Computed values

H-terminated 4H-SiC(11-20), reaction SiHCl(g) + H* → SiH2Cl* (insertion in a surface bond) at a surface Si atom, periodic surface cell, 1.07 nm²
functional: RPBE//r2SCAN+rVV10
remark: not checked against measurements
adsorption energy before reaction (negative if bound): -0.21 eV
reaction energy (from the separated reactants to the product): -1.37 eV

Si(110), with one H on each top Si atom, etch step (*Si)(*SiH)2SiH + H2(g) → (*Si)(*SiH)SiH2 + *SiH2 (H2 breaking the Si-Si chain bond), 1.25 nm² cell
functional: r2SCAN+rVV10
remark: not checked against measurements
adsorption energy before reaction (negative if bound): -0.03 eV
reaction energy (from the separated reactants to the product): 0.82 eV